Simulation summary

r²SCAN predicts that Ge3Sr in No. 194 has a magnetic moment of 0.00 μB/atom.
the study of a defect (r2SCAN, along one configuration coordinate) gives zirconium replacing niobium (Zr(Nb)) in LiNb3O8 in No. 14 a HR factor of the defect of 20.3 and a room-temperature spectral width of the acceptor emission of 0.719 eV.